Simulation summary

We ran DFT (r2SCAN) on vacancy-mediated lanthanum diffusion in AlSc (space group Pm-3m) (replacing scandium, with a scandium-site vacancy as its partner) and found that its Bader charge of La (at the transition state) is 0.76 e, its magnetic moment of La (at the transition state) is 0 μB, its relaxation volume (at the transition state) is 16.1 Å³, its shortest La-Al distance (at the transition state) is 3.01 Å and its shortest La-Sc distance (at the transition state) is 3.24 Å.

When La_i in amorphous CaMgSi2O6 (net charge +1, mean of per-cell minimum-energy sites) is calculated with DFT (r2SCAN) (remark: a learned potential made the glass), the Bader charge of La is 2.19 e and the net spin moment is 0.0 μB.